Simulation summary

HSE06 on r2SCAN geometries run on amorphous GaZnO_x (Ga/Zn = 2/1), O atom (bonded to 2 Ga and 1 Zn; 2.94 Å from the defect) at an O vacancy (charge 0; the missing O was bonded to 2 Ga and 1 Zn; nearest metals Ga at 1.5 Å, Ga at 1.6 Å, Zn at 2.4 Å, Zn at 3.1 Å and Ga at 3.2 Å) (remark: such values missed their lab check; a learned potential made the glass) finished: ¹⁷O quadrupole coupling constant (C_Q) = 4.71 MHz
r2SCAN with semicore states run on amorphous In-Zn oxide (In:Zn = 2:1), O atom (bonded to 2 In and 1 Zn at 1.88 to 2.07 Å), defect-free, quenched sample 4 (remark: such values missed their lab check; a learned potential made the glass) finished: ¹⁷O quadrupole coupling constant (C_Q) = 5.22 MHz
HSE06 on r2SCAN geometries run on amorphous mixed oxide of indium, gallium and zinc in the atomic proportions 1:3:6, O atom (bonded to 1 In, 1 Ga and 2 Zn; 3.97 Å from the defect) at interstitial H (charge -1; as H on metal; nearest metals Zn at 1.6 Å, Zn at 1.8 Å, Zn at 2.6 Å, Ga at 2.9 Å and Ga at 3.4 Å) (remark: such values missed their lab check; a learned potential made the glass; usually not the lowest form at this charge; includes a lasting rearrangement of the glass) finished: ¹⁷O quadrupole coupling constant (C_Q) = 4.49 MHz
DFT (r2SCAN) run on amorphous In-Ga-Zn oxide (In:Ga:Zn = 3:2:1), O atom (bonded to 2 In and 1 Ga; 2.70 Å from the defect) at interstitial H (charge -1; as a hydroxyl; nearest metals In at 2.5 Å, In at 2.6 Å, Ga at 2.6 Å, In at 2.6 Å and In at 2.8 Å) (remark: such values missed their lab check; a learned potential made the glass; it may ionize in a larger cell; metals trap two of the electrons, and in HSE06 such forms are almost never as stable as charge +1) finished: ¹⁷O quadrupole coupling constant (C_Q) = 3.41 MHz, quadrupolar asymmetry parameter ηQ = 0.79
HSE06 on r2SCAN geometries run on amorphous mixed oxide of indium, gallium and zinc in the atomic proportions 2:3:1, O atom (bonded to 2 Ga and 1 Zn; 2.14 Å from the defect) at interstitial H (charge -1; as a hydroxyl; nearest metals Zn at 2.4 Å, Zn at 2.5 Å, In at 2.6 Å, Ga at 2.9 Å and Ga at 3.3 Å) (remark: such values missed their lab check; a learned potential made the glass; metals trap two of the electrons, and in HSE06 such forms are almost never as stable as charge +1; includes a lasting rearrangement of the glass) finished: ¹⁷O quadrupole coupling constant (C_Q) = 5.21 MHz
HSE06 on r2SCAN geometries run on amorphous mixed oxide of indium, gallium and zinc in the atomic proportions 1:3:2, O atom (bonded to 1 In, 1 Ga and 2 Zn; 2.63 Å from the defect) at interstitial H (charge -1; as H on metal; nearest metals Ga at 1.8 Å, In at 2.1 Å, Ga at 2.5 Å, Zn at 2.6 Å and Ga at 2.6 Å) (remark: such values missed their lab check; a learned potential made the glass; usually not the lowest form at this charge) finished: ¹⁷O quadrupole coupling constant (C_Q) = 1.93 MHz
HSE06 on r2SCAN geometries run on amorphous In-Ga oxide (In:Ga = 1:1), O atom (bonded to 1 In and 2 Ga; 3.84 Å from the defect) at interstitial H (charge -1; as a hydroxyl; nearest metals Ga at 2.4 Å, In at 2.5 Å, In at 2.6 Å, Ga at 3.1 Å and In at 3.2 Å) (remark: such values missed their lab check; a learned potential made the glass; metals trap two of the electrons, and in HSE06 such forms are almost never as stable as charge +1; includes a lasting rearrangement of the glass) finished: ¹⁷O quadrupole coupling constant (C_Q) = 4.03 MHz
HSE06 on r2SCAN geometries run on amorphous mixed oxide of indium, gallium and zinc in the atomic proportions 3:1:1, O atom (bonded to 2 In and 1 Zn; 2.59 Å from the defect) at interstitial H (charge -1; as a hydroxyl; nearest metals Zn at 2.5 Å, In at 2.6 Å, In at 2.6 Å, Ga at 2.6 Å and In at 2.9 Å) (remark: such values missed their lab check; a learned potential made the glass; metals trap two of the electrons, and in HSE06 such forms are almost never as stable as charge +1; includes a lasting rearrangement of the glass) finished: ¹⁷O quadrupole coupling constant (C_Q) = 3.70 MHz
LAK on r2SCAN geometries run on amorphous mixed oxide of indium, gallium and zinc in the atomic proportions 1:1:2, O atom (bonded to 3 In and 1 Zn at 1.95 to 2.23 Å), defect-free, quenched sample 8 (remark: such values missed their lab check; a learned potential made the glass) finished: ¹⁷O quadrupole coupling constant (C_Q) = -1.60 MHz
DFT (r2SCAN) run on amorphous InGaO_x (In/Ga = 1/5), O atom (bonded to 1 In and 2 Ga; 3.91 Å from the defect) at interstitial H (charge -1; as a hydroxyl; nearest metals Ga at 2.2 Å, Ga at 2.3 Å, In at 2.7 Å, Ga at 3.3 Å and Ga at 3.6 Å) (remark: such values missed their lab check; a learned potential made the glass; the structure isn't a minimum in HSE06; it may ionize in a larger cell; metals trap two of the electrons, and in HSE06 such forms are almost never as stable as charge +1) finished: ¹⁷O quadrupole coupling constant (C_Q) = 5.20 MHz, quadrupolar asymmetry parameter ηQ = 0.68
HSE06 on r2SCAN geometries run on amorphous mixed oxide of indium, gallium and zinc in the atomic proportions 3:1:2, O atom (of a hydroxyl; neighbours Zn at 2.07 Å (which has 4 O), Zn at 2.07 Å (4 O), In at 2.26 Å (6 O); H at 0.967 Å; 0.97 Å from the defect) at an O vacancy holding two H (charge +2; as one H on metal and a hydroxyl; the missing O was bonded to 4 In; nearest metals In at 2.1 Å, In at 2.3 Å, In at 2.3 Å, In at 2.6 Å and Ga at 3.5 Å) (remark: such values missed their lab check; a learned potential made the glass) finished: ¹⁷O quadrupole coupling constant (C_Q) = -6.46 MHz, quadrupolar asymmetry parameter ηQ = 0.47
r2SCAN with semicore states run on amorphous mixed oxide of indium, gallium and zinc in the atomic proportions 2:1:3, O atom (bonded to 4 Zn at 1.92 to 1.98 Å), defect-free, quenched sample 7 (remark: such values missed their lab check; a learned potential made the glass; the sign means little, as η is near 1) finished: ¹⁷O quadrupole coupling constant (C_Q) = -1.60 MHz
r2SCAN with semicore states run on amorphous mixed oxide of indium, gallium and zinc in the atomic proportions 1:4:1, O atom (bonded to 1 In and 2 Ga at 1.86 to 2.18 Å), defect-free, quenched sample 8 (remark: such values missed their lab check; a learned potential made the glass; the sign means little, as η is near 1) finished: ¹⁷O quadrupole coupling constant (C_Q) = 4.58 MHz
LAK on r2SCAN geometries run on amorphous InZnO_x (In/Zn = 1/5), O atom (bonded to 1 In and 3 Zn; 3.36 Å from the defect) at interstitial H (charge +1; as a hydroxyl; nearest metals Zn at 2.4 Å, Zn at 2.5 Å, Zn at 2.5 Å, Zn at 2.6 Å and In at 2.7 Å) (remark: such values missed their lab check; a learned potential made the glass) finished: ¹⁷O quadrupole coupling constant (C_Q) = 2.13 MHz
HSE06 on r2SCAN geometries run on amorphous mixed oxide of indium, gallium and zinc in the atomic proportions 4:1:1, O atom (bonded to 2 In and 1 Ga; 3.80 Å from the defect) at an O vacancy holding two H (charge 0; as two H on metals; the missing O was bonded to 3 In; nearest metals In at 2.1 Å, In at 2.2 Å, In at 2.2 Å, In at 3.0 Å and In at 3.4 Å) (remark: such values missed their lab check; a learned potential made the glass) finished: ¹⁷O quadrupole coupling constant (C_Q) = 4.61 MHz
r2SCAN with semicore states run on amorphous InGaO_x (In/Ga = 2/1), O atom (bonded to 1 In and 2 Ga at 1.87 to 2.16 Å), defect-free, quenched sample 6 (remark: such values missed their lab check; a learned potential made the glass) finished: ¹⁷O quadrupole coupling constant (C_Q) = 4.37 MHz
LAK on r2SCAN geometries run on amorphous mixed oxide of indium, gallium and zinc in the atomic proportions 5:1:6, O atom (bonded to 4 Zn; 3.25 Å from the defect) at an O vacancy with one H 2.6 Å away (charge -1; as H on metal; the missing O was bonded to 2 In and 2 Zn; the metals nearest to the vacant site are In at 1.6 Å, In at 1.9 Å, Zn at 2.6 Å, Zn at 2.7 Å and Zn at 2.9 Å) (remark: such values missed their lab check; a learned potential made the glass; it may ionize in a larger cell; metals trap two of the electrons, and in HSE06 such forms are almost never as stable as charge +1) finished: ¹⁷O quadrupole coupling constant (C_Q) = 1.96 MHz
LAK on r2SCAN geometries run on amorphous Ga-Zn oxide (Ga:Zn = 1:2), O atom (bonded to 1 Ga and 2 Zn; 3.43 Å from the defect) at an O vacancy with one H 2.1 Å away (charge +1; as H on metal; the missing O was bonded to 3 Ga; the metals nearest to the vacant site are Ga at 1.9 Å, Ga at 2.2 Å, Ga at 2.4 Å, Zn at 2.6 Å and Zn at 2.7 Å) (remark: such values missed their lab check; a learned potential made the glass) finished: ¹⁷O quadrupole coupling constant (C_Q) = 5.26 MHz
DFT (r2SCAN) run on amorphous GaZnO_x (Ga/Zn = 5/1), O atom (bonded to 2 Ga and 1 Zn; 2.55 Å from the defect) at interstitial H (charge +1; as a hydroxyl; nearest metals Ga at 2.5 Å, Ga at 2.5 Å, Ga at 2.8 Å, Zn at 3.1 Å and Zn at 3.3 Å) (remark: such values missed their lab check; a learned potential made the glass) finished: ¹⁷O quadrupole coupling constant (C_Q) = 5.56 MHz, quadrupolar asymmetry parameter ηQ = 0.10
LAK on r2SCAN geometries run on amorphous InZnO_x (In/Zn = 1/3), O atom (bonded to 2 In and 2 Zn; 3.21 Å from the defect) at an O vacancy holding one H (charge -1; as H on metal; the missing O was bonded to 1 In and 3 Zn; nearest metals Zn at 1.9 Å, Zn at 2.1 Å, Zn at 2.1 Å, In at 2.2 Å and Zn at 3.1 Å) (remark: such values missed their lab check; a learned potential made the glass; it may ionize in a larger cell; metals trap two of the electrons, and in HSE06 such forms are almost never as stable as charge +1) finished: ¹⁷O quadrupole coupling constant (C_Q) = 3.01 MHz
LAK on r2SCAN geometries run on amorphous InGaO_x (In/Ga = 1/2), O atom (bonded to 2 In and 2 Ga; to 2 In and 1 Ga without the defect; 3.02 Å from the defect) at an O vacancy (charge +2; the missing O was bonded to 1 In and 2 Ga; nearest metals Ga at 2.1 Å, Ga at 2.2 Å, In at 2.9 Å, In at 3.3 Å and Ga at 3.4 Å) (remark: such values missed their lab check; a learned potential made the glass) finished: ¹⁷O quadrupole coupling constant (C_Q) = 1.75 MHz
LAK on r2SCAN geometries run on amorphous InZnO_x (In/Zn = 5/1), O atom (bonded to 4 In at 2.12 to 2.40 Å), defect-free, quenched sample 7 (remark: such values missed their lab check; a learned potential made the glass) finished: ¹⁷O quadrupole coupling constant (C_Q) = 2.48 MHz
LAK on r2SCAN geometries run on amorphous InZnO_x (In/Zn = 1/2), O atom (bonded to 1 In and 3 Zn; 3.75 Å from the defect) at an O vacancy (charge +2; the missing O was bonded to 1 In and 3 Zn; nearest metals Zn at 2.5 Å, In at 2.8 Å, Zn at 2.9 Å, Zn at 3.0 Å and Zn at 3.1 Å) (remark: such values missed their lab check; a learned potential made the glass) finished: ¹⁷O quadrupole coupling constant (C_Q) = -1.88 MHz
DFT (r2SCAN) run on amorphous mixed oxide of indium, gallium and zinc in the atomic proportions 4:2:3, O atom (bonded to 2 In and 1 Zn; 2.97 Å from the defect) at an O vacancy with one H 2.2 Å away (charge -1; as H on metal; the missing O was bonded to 1 In, 1 Ga and 2 Zn; the metals nearest to the vacant site are Zn at 1.4 Å, Ga at 1.5 Å, Zn at 2.0 Å, In at 2.4 Å and Zn at 3.4 Å) (remark: such values missed their lab check; a learned potential made the glass; it may ionize in a larger cell; metals trap two of the electrons, and in HSE06 such forms are almost never as stable as charge +1) finished: ¹⁷O quadrupole coupling constant (C_Q) = 5.25 MHz, quadrupolar asymmetry parameter ηQ = 0.56